DFT results

wurtzite AlN, Ga_Al–O_N, charge 0, spin 1/2, about Cs symmetry, nucleus: Al with 4 N at 1.87 to 1.90 Å, 6.27 Å from the atom with the most spin, mean of 2 alike by HSE (remark: this charge is never the stable one) → ²⁷Al nuclear quadrupole coupling constant (NQCC) 2.21 MHz, asymmetry parameter of the electric-field-gradient (EFG) tensor 0.31, integrated spin magnetization in the atom's Voronoi volume 0.002 electrons, local s-channel spin population (PAW-sphere projection) 0.001 electrons
α-Al2O3 in R-3c, Hf on Al's site next to a vacancy of O, charge 0, spin 1/2, about C1 symmetry, nucleus: Al with 5 O at 1.85 to 2.00 Å, 3.15 Å from the atom with the most spin by HSE → ²⁷Al nuclear quadrupole coupling constant (NQCC) 1.92 MHz, asymmetry parameter of the electric-field-gradient (EFG) tensor 0.81, integrated spin magnetization in the atom's Voronoi volume -0.023 electrons, local s-channel spin population (PAW-sphere projection) -0.005 electrons, p-projected spin magnetization within the atom's PAW sphere -0.007 electrons, integrated d spin density inside the atomic PAW sphere -0.002 electrons